DFT results

SiH2(NHtBu)2 adsorbed on α-cristobalite SiO2(101) with 4.9 Si-CH3 per nm², coverage 0.61 per nm², intact
functional: r²SCAN+rVV10 in VASP
remark: not checked against measurements
adsorption energy E_ads (negative = exothermic): -0.53 eV

amorphous InGaZnO4 surface bearing 6.9 OH groups per nm², reaction [C6H6N]* + HfCl4 → Cl* + [C6H6N]HfCl3 at a full inhibitor layer of aniline (bound by aniline + OH* → C6H6N* + H2O; 4.3 per nm²), surface cell area 1.16 nm²
functional: r²SCAN+rVV10
remark: one patch of a glass that a learned potential made; the slab has a lower form
transition-state Bader charge of the reacting Ga atom: 1.88 e
transition-state Bader charge of the reacting N atom: -1.26 e
transition-state Bader charge of the reacting Hf atom: 2.42 e
transition-state Bader charge of the reacting Cl atom: -0.67 e

free pair of neutral chromium and tin atoms, lowest electronic state identified
functional: scalar-relativistic r²SCAN
relative energy E_rel of the second-lowest vs. the lowest electronic configuration found at 0.3 Å: 0.35 eV
relative energy E_rel of the second-lowest vs. the lowest electronic configuration found at 0.5 Å: 0.61 eV
relative energy E_rel of the second-lowest vs. the lowest electronic configuration found at 0.6 Å: 0.60 eV
relative energy E_rel of the second-lowest vs. the lowest electronic configuration found at 0.9 Å: 0.71 eV
relative energy E_rel of the second-lowest vs. the lowest electronic configuration found at 1 Å: 0.18 eV
relative energy E_rel of the second-lowest vs. the lowest electronic configuration found at 1.1 Å: 0.46 eV

the reaction CoCp(CO)2(g) + 16/7 Al(CH3)3(g) → CoAl(s) + 9/7 Al(CH3)2Cp(g) + 2 CO(g) + 20/7 CH4(g)
functional: rev-vdW-DF2
remark: this method missed its lab check, putting depositions too far uphill
electronic energy change of the reaction, ΔE: -0.99 eV
reaction free energy at 200 °C with each gas at 1 bar: -2.35 eV
reaction free energy at 300 °C with each gas at 1 bar: -2.62 eV
reaction free energy at 400 °C with each gas at 1 bar: -2.89 eV

adsorbed NO on the Ni/Si-terminated (111) surface of NiSi, supercell area of 1.16 nm²
functional: rev-vdW-DF2
WF at 0.9 per nm²: 5.04 eV
average QTAIM (Bader) charge per adsorbate at 0.9 nm⁻²: -2.23 e

O vacancy near the interface of a-Al2O3 on In2O3(001) in the bixbyite (Ia-3) structure, 0.0 Å into the bixbyite In2O3 from interface 1, total charge +2, reaction: H in the O vacancy + H on a nearby anion → the vacancy + H2
functional: r²SCAN + harmonic transition-state theory
remark: one path at one site in one model; only H's modes are counted; no tunnelling; not checked against measurements
forward-rate isotope ratio, H over D, at T = 125 °C: 1.9
forward-rate isotope ratio, H over D, at T = 400 °C: 1.6
reverse-rate isotope ratio, H over D, at T = 125 °C: 1.3
reverse-rate isotope ratio, H over D, at T = 400 °C: 1.5

polar orthorhombic (Pca21) ZrO2 with Y on 6.25% of the cation sites and Nb on 6.25% of the cation sites, (001) film at 0% biaxial strain, one quasi-random Zr28Y2Nb2O64 cell
functional: DFT-r2SCAN
remark: not checked against measurements
cell length a: 5.293 Å
b: 5.080 Å
unit-cell parameter c: 5.107 Å

ruthenium (0001) surface, bare before adsorption, with 1.3 × 10¹⁴ Cl atoms/cm² adsorbed, reaction 1/2 Cl2(g) → Cl(surface), 0.76 nm² supercell
functional: rev-vdW-DF2//r²SCAN+rVV10
remark: r2SCAN+rVV10 missed its lab check
average reaction energy from zero to this coverage: -2.55 eV

Sc3OsC4 (space group Immm, No. 71), structure optimized with r2SCAN, axes chosen so that c > b > a
functional: r²SCAN + SOC + Boltzmann transport with a constant mean free path
remark: not checked against measurements
Δρ⊥/ρ0 (orbital, averaged over three axes, Bλ = 100 T·nm): 0.70 %
Δρ⊥/ρ0 (orbital, averaged over three axes, Bλ = 1000 T·nm): 35 %
orbital Δρ∥/ρ0 averaged over three axes at Bℓ = 100 T·nm: 0.26 %
orbital Δρ∥/ρ0 averaged over three axes at Bℓ = 1000 T·nm: 7.4 %

Sb-doped Ge (Fd-3m, 6.8×10²⁰ cm⁻³, 1.56 at.% substitutional Sb), periodically doped with neutral impurities, r2SCAN cell parameters from before doping, excluding SOC, CB edge read at the L point
functional: TASK on r²SCAN geometries
remark: not checked against measurements
Fermi-surface band velocity as a fraction of the undoped band's, corrected for folding by the dopant superlattice: 1
spectral weight of the band crossing EF after unfolding: 98 %
Sb-derived fraction of the band at the Fermi level EF: 3.4 %
replaced-atom character of the undoped band at the Fermi surface: 1.6 %

(111)-oriented TiN with O on every N site of the next growth layer and H attached to one of every three such O atoms, surface Ti atom (bonded to 2 O and 3 N, and to O of the adsorbate; 1.1 Å below the adsorbate-free surface's top heavy atom; one of 3 alike) beside reacted butanal (turned into C4H9O2 (with OH from the slab, on Ti)), θ = 1.08 nm⁻²
functional: r²SCAN ΔSCF on r²SCAN+rVV10 geometries
remark: its lab check passed, but had no case like this; an idealized termination; its calibration, in a metal, may not carry over; other products may be lower
binding energy Eb of the titanium 2p3/2 level with respect to the Fermi energy after calibration to one experimental line: 454.99 eV

free pair of neutral sodium and bromine atoms, lowest electronic state found, classical scattering, repulsive part of the potential, vs. center-of-mass energy
functional: scalar-relativistic MP2
remark: not checked against measurements
momentum-transfer cross section at 100 eV: 3.09 Å²
momentum-transfer cross section at 300 eV: 1.78 Å²
momentum-transfer cross section at 1000 eV: 0.880 Å²
momentum-transfer cross section at 3000 eV: 0.399 Å²